| Compound | Method | Remark | Result |
|---|---|---|---|
| Al0.75Ga0.25N/In0.125Ga0.875N on GaN(0001) | HSE06 with spin–orbit coupling | - | conduction band offset (In₀.₁₂₅Ga₀.₈₇₅N relative to Al₀.₇₅Ga₀.₂₅N) -1.24 eV; theoretical bandgap of Al₀.₇₅Ga₀.₂₅N 4.54 eV; theoretical bandgap of In₀.₁₂₅Ga₀.₈₇₅N 2.75 eV |
| film of Ni(111) (Fm3̄m) on Cu₂GeTe₃(101) (Imm2) | r²SCAN+rVV10 | - | separation work 2.07 J/m^2; shortest interatomic distance across the interface 2.30 Å; work function difference (Ni minus Cu₂GeTe₃) 0.425 eV |
| 1L InSe in contact with Ti₂CCl₂ | r²SCAN+rVV10 with HSE06 band edges | this method failed a lab check: a barrier's change between two contacts, against spectra | E_c − E_F at the interface 0.856 eV; E_F − E_v at the interface 1.56 eV |
| film of Ni₂Si(100) (Pnma) on Cu₂GeTe₃(010) (Imm2) | r²SCAN+rVV10 | - | separation work 1.73 J/m^2; shortest interatomic distance across the interface 2.37 Å; work function difference (Ni₂Si minus Cu₂GeTe₃) -0.0452 eV |
| film of NbN(101̄0) (P6̄m2) on GeTe(100) (Fm3̄m) | r²SCAN+rVV10 | - | shortest interatomic distance across the interface 2.04 Å; dipole potential step across the interface 0.808 eV |
| HfO₂(110) (polar orthorhombic hafnia structure) covered by Mo(110) | r²SCAN+rVV10 | - | separation between the metal and substrate slabs 1.76 Å |
| film of C(100) (Fd3̄m) on InGaP₂(001) (P4̄m2) [zincblende (100)] | r²SCAN+rVV10 | - | separation work 3.44 J/m^2; shortest interatomic distance across the interface 1.90 Å |
| P4mm BaTiO3(100) on Pm-3m SrTiO3(110), fit 4 | r²SCAN+rVV10 | - | separation work 1.49 J/m^2; shortest interatomic distance across the interface 1.87 Å; dipole potential step across the interface 0.539 eV |
| LaOI/HgI₂ heterobilayer | HSE06 with r²SCAN's spin-orbit shift | - | theoretical bandgap of HgI₂ 2.56 eV; theoretical bandgap of LaOI 4.50 eV |
| film of Ag₂BaGeS₄(001) (I4̄2m) on PbS(100) (Fm3̄m) | r²SCAN+rVV10 | - | separation work 0.399 J/m^2; shortest interatomic distance across the interface 2.80 Å; dipole potential step across the interface 0.373 eV |
| P63/mmc Zr(10-10) on I41/amd ThSiO4(110) | r²SCAN+rVV10 | this method failed a lab check: work of separation | separation work 1.88 J/m^2 |
| CoSi/InP(110) interface | r²SCAN with HSE06 band edges | this method failed a lab check: a barrier's change between two contacts on one III–V crystal; this method failed a lab check: a barrier's change between two nitrides or other such compounds on Si or Ge | E_c − E_F at the interface 0.277 eV; E_F − E_v at the interface 1.06 eV |
| F-43m BeSe(110) on P63/mmc WSe2(0001) | r²SCAN+rVV10 with HSE06 band edges | - | valence band offset (BeSe relative to WSe₂) -1.31 eV; conduction band offset (BeSe relative to WSe₂) 0.608 eV |
| Na₃OCl(100) (Pm3̄m) on SnO₂(100) (P4₂/mnm) | r²SCAN+rVV10 with HSE06 band edges | - | valence band offset (Na₃OCl relative to SnO₂) 0.694 eV; conduction band offset (Na₃OCl relative to SnO₂) 1.50 eV |
| film of AlF₃(0001) (R3̄c) on Ca₃BN₃(110) (P4/mmm), fit 2 | r²SCAN+rVV10 | - | separation work 1.54 J/m^2; shortest interatomic distance across the interface 1.79 Å; dipole potential step across the interface 2.72 eV |
| film of Cu₃Sn(100) (Pmmn) on ZrTe(101̄1) (P6̄m2) | r²SCAN+rVV10 | - | shortest interatomic distance across the interface 2.68 Å; work function difference (Cu₃Sn minus ZrTe) 1.51 eV |
| film of Pd(111) (Fm3̄m) on Mg₃Sb₂(101̄1) (P3̄m1) | r²SCAN+rVV10 | - | shortest interatomic distance across the interface 2.54 Å; dipole potential step across the interface 2.09 eV |
| P63/mmc Zr3Al3C5(0001) on I4/mmm K2HgO2(101) | r²SCAN+rVV10 | this method failed a lab check: work of separation | separation work 1.81 J/m^2 |
| film of MgAl₂O₄(111) (Fd3̄m) on Sr₃V₂O₈(0001) (R3̄m) | r²SCAN+rVV10 | - | separation work 2.73 J/m^2; shortest interatomic distance across the interface 1.85 Å; dipole potential step across the interface 0.876 eV |
| In₀.₆₂₅Ga₀.₃₇₅P₀.₆₂₅Sb₀.₃₇₅/Cd₀.₈₁₂₅Mg₀.₁₈₇₅S₀.₈₇₅Te₀.₁₂₅ heterostructure on AlAs₀.₅₆₂₅Sb₀.₄₃₇₅(110) | HSE06 with spin–orbit coupling | - | valence band offset (In₀.₆₂₅Ga₀.₃₇₅P₀.₆₂₅Sb₀.₃₇₅ relative to Cd₀.₈₁₂₅Mg₀.₁₈₇₅S₀.₈₇₅Te₀.₁₂₅) 1.27 eV; theoretical bandgap of In₀.₆₂₅Ga₀.₃₇₅P₀.₆₂₅Sb₀.₃₇₅ 0.895 eV; theoretical bandgap of Cd₀.₈₁₂₅Mg₀.₁₈₇₅S₀.₈₇₅Te₀.₁₂₅ 1.94 eV |
| Sr(101̄1) (P6₃/mmc) contact on KZnF₃(100) (Pm3̄m) | r²SCAN+rVV10 with HSE06 band edges | this method failed a lab check: a barrier's change between two metals on one substrate | E_c − E_F at the interface 0.253 eV; E_F − E_v at the interface 6.12 eV |
| film of CaI₂(0001) (P3̄m1) on Ga₄GeO₈(201̄) (C2/m) | r²SCAN+rVV10 | - | separation work 0.179 J/m^2; shortest interatomic distance across the interface 2.45 Å; dipole potential step across the interface -0.337 eV |
| Sb/AlAs(110) interface | r²SCAN | - | interfacial energy 0.657 J/m^2 |
| Fd-3m LaMg2(111) on Fm-3m Cu(100), fit 4 | r²SCAN+rVV10 | - | separation work 2.41 J/m^2; shortest interatomic distance across the interface 2.54 Å; work function difference (LaMg₂ minus Cu) -1.47 eV |